Calculated properties

formula  space group  functional  result
C14H14Cl2N4Pb  P2/c  r²SCAN + SOC  r2SCAN+SOC band gap 2.04 eV
antiperovskite Y3AlC  -  r2SCAN meta-GGA  principal component of the electric field gradient at the yttrium site -22.4 ×10²¹ V/m²; EFG asymmetry parameter η at the Y site 0.00; principal component of the electric field gradient at the aluminum site 0.00 ×10²¹ V/m²; principal component of the electric field gradient at the carbon site 0.00 ×10²¹ V/m²
CaYO2Cl  C2/m  r2SCAN meta-GGA  DOS effective mass md* of the conduction band 0.47 m_0; Nc at 300 K 8e+18 cm^-3; splitting between the lowest and second-lowest conduction bands 1.32 eV; effective hole mass 3.0 m_0; hole density-of-states effective mass 3.9 m_0; Nv at 300 K 2e+20 cm^-3
Zn2MnWO6  R3  r²SCAN+U  effective mass of electrons 2.00 m_0
La4MgCo  F-43m  r2SCAN meta-GGA  La 5d projected DOS at the Fermi level (states/eV per La atom) 0.96; La 4f projected DOS at the Fermi level (states/eV per La atom) 0.083; Co 3d projected DOS at the Fermi level (states/eV per Co atom) 0.58
Sc12Pt6Bi  Im-3  r2SCAN meta-GGA  average partial charge on scandium by Bader partitioning 1.31 e; average partial charge on platinum by Bader partitioning -2.23 e; average partial charge on bismuth by Bader partitioning -2.19 e
La3Tl  Pm-3m  r2SCAN meta-GGA  single-crystal elastic constant C11 60.3 GPa; single-crystal elastic constant C12 24.6 GPa; single-crystal elastic constant C44 25.4 GPa
Zr5Ga  Cmmm  r2SCAN meta-GGA  Im ε_inter at ħω = 3 eV 17; Im ε_inter at ħω = 5 eV 8.1
YSc2Pt  Cmcm  r2SCAN meta-GGA  single-crystal elastic constant C11 115 GPa; single-crystal elastic constant C12 50.8 GPa; single-crystal elastic constant C13 65.8 GPa; single-crystal elastic constant C22 104 GPa; single-crystal elastic constant C23 52.6 GPa; single-crystal elastic constant C33 92.2 GPa
Tc(SeO3)2  P2_1/c  r2SCAN meta-GGA  energy above the hull (EAH) 0.0 meV atom⁻¹; crystal binding energy relative to isolated atoms 4.22 eV atom⁻¹; crystallographic density Dx 4.08 g/cc
YMnFeO5  Pbam  r²SCAN+U  bulk modulus B 183 GPa
CaW(PO4)2  C2/m  r²SCAN+U  largest sphere-integrated spin magnetic moment 0.92 Bohr magnetons